compound & space group & functional & result \\
\hline
LiCa$_{2}$CuNi$_{6}$O$_{16}$ & P1 & r2SCAN+U & formation energy -1.23 eV per atom \\
BiMoS$_{3}$ & P1 & r2SCAN+rVV10 & formation energy -0.67 eV per atom \\
petzite Ag3AuTe2 & - & r2SCAN & net magnetic moment μ 0.00 μB per atom \\
Co$_{2}$V$_{2}$O$_{7}$ & Fdd2 & r2SCAN+U & largest altermagnetic splitting between spin-up and spin-down bands 0.29 eV; average altermagnetic spin splitting 0.042 eV; energy by which the lowest altermagnetic ordering is favored over its best non-AM competitor 0.2 meV per magnetic atom \\